Simulation summary

We ran DD-PBE0 on HSE06 geometries on an Ag_In center in bixbyite indium oxide (charge +1, spin 1/2, on the In site with 6 O at a mean 2.18 Å, about Ci symmetry, nucleus: Ag with 6 O at 2.04 to 2.24 Å, part of the defect and with the most spin) (remark: transition-metal guests' couplings missed their lab check; the orbital term is left out, and may be large) and found that its axial component b of the ¹⁰⁷Ag hyperfine tensor (A_∥ = A_iso + 2b) is -20.6 MHz.